Simulation summary

gaseous ZnH(tBu)⁻ (doublet, anion of: (tert-butyl)hydridozinc) was studied in ωB97X-D3(BJ) (remark: the ion is at best metastable), where its Hirshfeld charge on Zn equals -0.16 e, its charge from Hirshfeld population analysis on the lone H bound to the central Zn equals -0.27 e, its net charge on the tert-butyl ligand from Hirshfeld population analysis equals -0.57 e, its Zn Hirshfeld spin population equals 0.73, its unpaired spin population on the terminal H of the central Zn from Hirshfeld analysis equals 0.07 and its Hirshfeld spin population on the tert-butyl ligand equals 0.20.
gaseous ZnH(OiPr)⁻ (doublet, anion of: hydrido(isopropoxo)zinc) was studied in ωB97X-D3(BJ) (remark: the ion is at best metastable), where its Hirshfeld charge on Zn equals -0.12 e, its charge from Hirshfeld population analysis on the lone H bound to the central Zn equals -0.26 e, its OiPr Hirshfeld charge equals -0.62 e, its Zn Hirshfeld spin population equals 0.75, its unpaired spin population on the terminal H of the central Zn from Hirshfeld analysis equals 0.10 and its OiPr spin population (Hirshfeld) equals 0.15.
Within ωB97X-D3(BJ), gaseous ZnEt(OMe)⁻ (doublet, anion of: ethyl(methoxo)zinc) (remark: the ion is at best metastable) is found to have a Hirshfeld charge on Zn of 0.00 e, an ethyl group Hirshfeld charge q(Et) of -0.43 e, a net Hirshfeld charge on the methoxide ligand of -0.57 e, a Zn Hirshfeld spin population of 0.73, a Hirshfeld spin on the Et ligand of 0.15 and a Hirshfeld spin population on the methoxo ligand of 0.12.
Within ωB97X-D3(BJ), gaseous ZnClBr (name: bromochlorozinc) is found to have a Hirshfeld charge on Zn of 0.53 e, a Hirshfeld charge on Cl of -0.28 e and a Hirshfeld charge on Br of -0.25 e.